DFT results

| formula | space group | functional | result |
|---|---|---|---|
| Ba2Th2SbAs3 | R-3m | r2SCAN+rVV10 | net magnetization 0.00 Bohr magnetons per atom |
| YHf3N5 | Cm | r2SCAN meta-GGA | volume 13.5 Å³/atom |